{"compound": "Cu", "space_group": "Fm-3m", "system": "adsorbed atomic Si on the (111) surface, unreconstructed, with the B step (close-packed, with a triangular microfacet), on the vicinal (332) surface with terraces 11.7 Å wide, one Si per 7.6 Å of step, with Si in the terrace's middle, in an hcp hollow, bonded to 3 Cu of the terrace", "method": "RPBE on rescaled PBEsol geometries", "remark": "not checked against measurements", "E − E(most stable terrace site) [eV]": 0.04}